formula; symmetry; case; functional; result
FeCoGa2; P4/mmm; neutral Fe vacancy, 32-atom cell; DFT (PBEsol); "average DOS within approximately ±0.4 eV of the Fermi level 0.862 states/eV per atom; DOS spin polarization near E_F -22.69 %; net spin magnetisation per cell 2.047 μB; largest atomic spin magnetic moment 1.099 μB"
ordered Ta0.75Nb0.25Mo; P4/mmm, #123; -; hybrid DFT (HSE06); average DOS within approximately ±0.4 eV of the Fermi level 0.619 states/eV per atom